low-density a-InGaZnO$_{4}$ model with ρ = 4.75 g·cm⁻³, Ga atom (bonded to 4 O; 2.68 Å from the defect) at interstitial H (charge -1; as H on metal; nearest metals In at 1.8 Å, Ga at 2.7 Å, Zn at 2.8 Å, Ga at 3.1 Å and In at 3.3 Å) by r2SCAN meta-GGA (remark: not checked against measurements; a learned potential made the glass; usually not the lowest form at this charge; without the cell's charged background, about 0.2 eV higher per unit of positive charge; with the core hole its sign may differ) -> initial-state ΔBE(Ga 1s) vs. the Ga mean in the defect-free film 0.03 eV, initial-state Ga 1s core-level shift (CLS) from the same atom's binding energy in the pristine structure -0.23 eV